compound & system & method & remark & E(separated products) − E(separated reactants) [eV] \\
\hline
threefold-coordinated Ge atom bonded to two Ge and one O, close to the GeO2/Ge(001) interface & 0.9 Å into the Ge from interface 1, total charge 0, reaction: Ge-H + HCl → Ge-Cl + H2 & HSE06 & one path at one site in one model; not checked against measurements & 0.34 \\